Calculated properties

PBEsol gives Ti6ZnSb [Pm-3, #200] a modulus of elasticity in shear of 57 GPa and an E-modulus of 147 GPa.
r2SCAN gives the (110) surface of K2MgGeTe4 [I-42m] a r2SCAN energy change on adsorption of CH4 without dissociation of -0.10 eV.
HSE06 gives chalcopyrite BeGeP2 a ΔHf of -0.35 eV atom⁻¹.
r2SCAN predicts that the Zr4Mo7SeO32(110) surface [P1, #1] has a γ_surf of 0.63 J/m^2.
r²SCAN+rVV10 gives the Te17Se12(101) surface [P1, #1] (remark: may be polar) a γ_surf of 0.27 J/m^2.
HSE06 gives Cd4SiSe6 [Cc, #9] a calculated Eg^dir of 1.79 eV and a calculated band gap in the presence of spin-orbit coupling of 1.73 eV. When it is measured, the band gap is 1.74 eV (single crystal, direct, photocurrent quantum yield spectra) and the band gap is 1.95 eV (monoclinic).
r2SCAN gives LiNi2Ga [I4/mmm, #139] a compression modulus of 136 GPa.
RPBE gives the (0001) surface of CoSn [P6/mmm] (no spin) an electron work function of 4.36 eV.
PBEsol predicts that Hf4AlC2 [Cmcm, #63] has a ρ_calc of 11.60 g/cm^3, a ΔE vs. competing phases of 65 meV/atom and a N(EF) of 0.44 per eV per atom.
r²SCAN+rVV10 gives La5Te4I [I4/m, #87] a modulus of elasticity in shear of 20 GPa and an E-modulus of 53 GPa.
r²SCAN+rVV10 predicts that Rb3In2Bi3 [Cmcm, #63] has a ΔHf of -0.43 eV atom⁻¹.
HSE06 gives LuAl3SiC4 [P3m1, #156] a net magnetization of 0.00 Bohr magnetons per atom.
r²SCANh predicts that PbZn12Si5O24 [P1] has a calculated Eg^dir of 3.38 eV, a calculated band gap in the presence of spin-orbit coupling of 3.39 eV, a ρ_calc of 4.71 g/cm^3 and a ΔE vs. competing phases of 34 meV/atom.
r2SCAN gives Sr3(BO3)2 [R-3c] a modulus of elasticity in shear of 20 GPa and an E-modulus of 56 GPa.
r2SCAN gives SrZnGe2 [Cmcm] a ρ_calc of 5.61 g/cm^3, a ΔE vs. competing phases of 20 meV/atom, a cohesive energy of 3.21 eV atom⁻¹ and a N(EF) of 0.26 per eV per atom.
RPBE predicts that the HgIn4Te3(10-1) surface [P2/c, #13] (remark: relaxed again to a volume 14% larger than its try's) has a hydrogen adsorption energy calculated with the RPBE functional of 0.63 eV, an OH adsorption energy (RPBE) of 0.46 eV and a RPBE adsorption energy of H relative to that of OH of 0.17 eV.